Q: What does LAK + Landauer transport give for the (21-32) twin boundary in AlB2-type TiB2 (remark: the same calculation in r2SCAN missed its lab check on pure metals' clean boundaries)?
A: The resistance–area product (RA) is 3.12 fΩ m², the mean probability of electron backscattering at the interface is 52.0 % and the Landauer conductance per unit area is 0.1666 ×10¹⁵ S/m².